Within DFT-PBEsol, a Pt dopant on a Zn site in chalcopyrite-type ZnSiP$_{2}$ (12.5% Pt) is found to have a cell parameter a of 5.346 Å, a unit-cell parameter c of 10.48 Å, a mean distance between the dopant and its 4 nearest neighbours of 2.317 Å and a volume change per atom of -0.185 %.
A Pt dopant on a Cu site (next to 3 Ga and 6 La) in Cu1 Ga1 La1 (P31m, no. 157) (1 in 18) was studied in DFT-PBEsol, where its substitution energy equals -1.9 eV.
A Mn dopant on a Na site in La1 Na1 Ni1 O6 W1 (P2$_{1}$/m, no. 11) (1 in 4) was studied in DFT-PBEsol, where its M$_{tot}$ per cell equals 12 Bohr magnetons and its maximum site-projected spin moment equals 4.229 Bohr magnetons.
the (11-20) C1 Ti1 V1 surface (R3m, no. 160) (7.5 Å film) was studied in DFT-PBEsol, where its average DOS within approximately ±0.2 eV of the Fermi level equals 0.949 states/eV per atom.
Within DFT-r2SCAN, Ga substituting for Sn (next to 3 S, 2 Se and 1 Te) in Sn4S3Se2Te3 (Cm) (1 in 8) is found to have a substitution energy of 0.1 eV.
Within DFT-r2SCAN, Co1 Sn1 Ti4 (P4/mcc, no. 124) is found to have an average DOS within approximately ±0.4 eV of the Fermi level of 1.200 states/eV per atom.
Within DFT-PBEsol, the (110) Mo2 Rh1 Ti2 surface (I4/mmm, no. 139) (8.8 Å film) is found to have a surface energy of 2.6 J/m2.
Within DFT-r2SCAN, a Nb dopant on a Ti site (site 2 of 3) in Al2 C2 Ta1 Ti3 (P3m1, no. 156) (1 in 12) is found to have a substitution energy of 0.2 eV.
Within HSE06+D3(BJ), the neutral H self-interstitial in Br1 H4 P1 (P4/nmm, no. 129) (48-atom cell) (remark: doubtful: differences from other cells or methods may come from unequal k-meshes, smearings or other settings) is found to have a maximum site-projected spin moment of 0.311 Bohr magnetons.
Within DFT-r2SCAN, a Sn dopant on a Ga site in Ga1 Mn2 Zn1 (P4/mmm, no. 123) (1 in 8) is found to have a substitution energy of 0.7 eV.
V2W3CN4 (Amm2) was studied in HISS, where its average DOS within approximately ±0.4 eV of the Fermi level equals 0.300 states/eV per atom.
Within r2SCAN+rVV10, a Ga dopant on a Si site (site 4 of 8) in Ge1 Si4 Sn1 (Pm, no. 6) (1 in 16) (remark: doubtful) is found to have a substitution energy of -0.1 eV.
Within DFT-r2SCAN, the (11-20) Ga1 In1 P2 surface (R-3m, no. 166) (9.9 Å film) is found to have a surface energy of 0.8 J/m2.
A Bi dopant on a Te site (site 1 of 2) in Nb1 Se6 Te2 W3 (P3m1, no. 156) (1 in 6) was studied in vdW-DF2 (remark: doubtful: the average over energy may be far from the value at the Fermi level itself, and can even change the other way), where its average DOS within approximately ±0.4 eV of the Fermi level equals 0.420 states/eV per atom.
Within DFT-HSE06, the (10-10) As1 Hf1 Pd1 surface (P-62m, no. 189) (5.7 Å film) is found to have an average DOS within approximately ±0.2 eV of the Fermi level of 0.661 states/eV per atom.
trigonal BiF$_{3}$ was studied in PBEsol+D3, where its calculated energy gap equals 5.2 eV.
Within r2SCAN+D3(BJ), Au1 O6 Sc3 (P-1, no. 2) is found to have a directional harmonic mean hole mass ⟨1/m$_{h}$*⟩⁻¹ of 1.737 mₑ.
A thin film exposing the (10-10) face of Ag1 Au5 (about 9 Å thick ({11-20} on the underlying hexagonal axes), with Mg for the outermost Au) was studied in DFT-HSE06, where its workfunction equals 3.2 eV.
Within HSE06+D3(BJ), an atomically thin sheet of Mo3 S10 Ta2 (Cm, no. 8) (2 layers) is found to have a workfunction of 6.1 eV.
A neutral Ar interstitial in Ba5InGa2 (I4/mcm) (32-atom cell) was studied in TM, where its average DOS within approximately ±0.4 eV of the Fermi level equals 1.105 states/eV per atom.
Within DFT-HSE06, Ga2 Mn2 Se5 (P-3m1, no. 164) (remark: not the ground state) is found to have a magnetic moment per atom of 1.1 μB/atom.
the (100) Pt8 Sb1 surface (I4/mmm, no. 139) (8.4 Å film) was studied in DFT-PBEsol, where its workfunction equals 5.3 eV.
Within DFT-HSE06, a Zn dopant on a Cu site (next to 4 Cu, 4 Mg and 4 Pd) in Cu3 Mg2 Pd3 (Pmmm, no. 47) (1 in 12) is found to have an average DOS within approximately ±0.4 eV of the Fermi level of 0.181 states/eV per atom.
Ca2 Mg1 S3 (P-3m1, no. 164) was studied in PBEsol+D3(BJ), where its CBM effective mass equals 0.44 mₑ.